MgZnO2, Pmc2₁ phase, with 6.25% of Mg replaced by Nb (1.3 × 10^21 cm^-3), ordered alloy, neutral dopants in a periodic supercell, undoped r2SCAN lattice parameters, without SOC
functional: LAK on r2SCAN geometries
remark: not checked against measurements
Nb contribution to the conduction band minimum: 2.4 %
exchange splitting of the conduction band minimum (minority minus majority spin): 0.049 eV